Mg3S2Se (P3m1) was studied in PBEsol, where its D_calc equals 2.525 g/cm³, its mean nearest-neighbor separation equals 2.464 angstrom, its unit cell dimension a equals 4.059 angstrom, its c-axis lattice parameter equals 9.959 angstrom and its mean bond length between the Mg site and its 4 nearest neighbours equals 2.488 angstrom.

Within r²SCAN, distrontium nitride (R-3m) is found to have a D_calc of 3.504 g/cm³, a mean nearest-neighbor separation of 2.605 angstrom, a unit cell dimension a of 3.841 angstrom, a c-axis lattice parameter of 21.06 angstrom and a mean bond length between the Sr site and its 3 nearest neighbours of 2.605 angstrom. When it is measured, the density is 3.547 g/cm³ (X-ray) and a = 3.857, c = 20.696 Å (anti-CdCl2 type, neutron powder diffraction).

Sn4SiC3 (P3m1) was studied in PBEsol, where its D_calc equals 6.482 g/cm³, its mean nearest-neighbor separation equals 2.220 angstrom, its unit cell dimension a equals 3.084 angstrom, its c-axis lattice parameter equals 16.76 angstrom and its mean first-shell distance at the Sn site equals 2.490 angstrom.

NiPbC (F-43m) was studied in PBEsol, where its D_calc equals 10.11 g/cm³, its mean nearest-neighbor separation equals 2.457 angstrom, its unit cell dimension a equals 5.674 angstrom and its mean bond length between the Pb site and its 4 nearest neighbours equals 2.457 angstrom.

Within PBEsol, HfZr2TiS8 (I-42m) is found to have a D_calc of 4.659 g/cm³, a mean nearest-neighbor separation of 2.428 angstrom, a unit cell dimension a of 6.125 angstrom, a c-axis lattice parameter of 12.64 angstrom and a mean first-shell distance at the S site of 2.482 angstrom.

Within r²SCAN, ordered Zr0.5Ti0.5S2 (Pmmn) is found to have a D_calc of 3.153 g/cm³, a mean nearest-neighbor separation of 2.417 angstrom, a unit cell dimension a of 3.568 angstrom, a b lattice parameter of 4.945 angstrom, a c-axis lattice parameter of 15.96 angstrom and a mean bond length between the S site and its 2 nearest neighbours of 2.448 angstrom.

Within PBE, Sc3YGaN5 (R3m) is found to have a D_calc of 5.129 g/cm³, a mean nearest-neighbor separation of 2.259 angstrom, a unit cell dimension a of 3.231 angstrom, a c-axis lattice parameter of 39.04 angstrom and a mean bond length between the Ga site and its 6 nearest neighbours of 2.213 angstrom.

Within PBEsol, Hf4Zr2SiGeO16 (P-4m2) is found to have a D_calc of 7.112 g/cm³, a mean nearest-neighbor separation of 1.864 angstrom, a unit cell dimension a of 6.727 angstrom, a c-axis lattice parameter of 6.466 angstrom and a mean bond length between the Zr site and its 4 nearest neighbours of 1.928 angstrom.

K2AuInI6 (P4/mmm) was studied in PBE, where its D_calc equals 4.528 g/cm³, its mean nearest-neighbor separation equals 3.147 angstrom, its unit cell dimension a equals 5.922 angstrom, its c-axis lattice parameter equals 12.04 angstrom and its mean bond length between the K site and its 12 nearest neighbours equals 4.228 angstrom.

ordered Ga1.5In0.5O3 (Cm) was studied in PBE, where its D_calc equals 5.904 g/cm³, its mean nearest-neighbor separation equals 1.933 angstrom, its unit cell dimension a equals 12.55 angstrom, its b lattice parameter equals 3.164 angstrom, its c-axis lattice parameter equals 6.148 angstrom and its conventional unit-cell parameter β equals 104.6 °.

Within PBE, rubidium hexafluorozirconate (P-3m1) is found to have a D_calc of 3.746 g/cm³, a mean nearest-neighbor separation of 2.240 angstrom, a unit cell dimension a of 6.249 angstrom, a c-axis lattice parameter of 4.931 angstrom and a mean bond length between the Zr site and its 6 nearest neighbours of 2.032 angstrom. In the lab, it shows a = 6.16, c = 4.82 Å (X-ray diffraction).

RbGaTe2 (P63/mmc) was studied in PBEsol, where its D_calc equals 5.397 g/cm³, its mean nearest-neighbor separation equals 3.038 angstrom, its unit cell dimension a equals 4.141 angstrom, its c-axis lattice parameter equals 17.00 angstrom and its mean bond length between the Ga site and its 6 nearest neighbours equals 2.849 angstrom.

Na2ZnGeO4 (P-3m1) was studied in PBEsol, where its D_calc equals 3.865 g/cm³, its mean nearest-neighbor separation equals 2.057 angstrom, its unit cell dimension a equals 3.114 angstrom, its c-axis lattice parameter equals 12.69 angstrom and its mean bond length between the Zn site and its 6 nearest neighbours equals 2.075 angstrom.

Within rev-vdW-DF2, MgSnO2 (P4mm) is found to have a D_calc of 4.437 g/cm³, a mean nearest-neighbor separation of 2.062 angstrom, a unit cell dimension a of 3.886 angstrom, a c-axis lattice parameter of 17.35 angstrom and a mean bond length between the Mg site and its 4 nearest neighbours of 2.000 angstrom.

zirconium(IV) iodide (P-43m) was studied in r2SCAN+D3(BJ), where its D_calc equals 4.166 g/cm³, its mean nearest-neighbor separation equals 2.686 angstrom, its unit cell dimension a equals 6.203 angstrom and its mean bond length between the Zr site and its 4 nearest neighbours equals 2.686 angstrom. When ZrI4 (phase not stated) is measured, the density is 4.85 g/cm³ (cubic).

Within PBEsol, Ag4As4Se7S (R3m) is found to have a D_calc of 6.761 g/cm³, a mean nearest-neighbor separation of 2.682 angstrom, a unit cell dimension a of 7.693 angstrom, a c-axis lattice parameter of 18.92 angstrom and a mean bond length between the As site and its 6 nearest neighbours of 2.693 angstrom.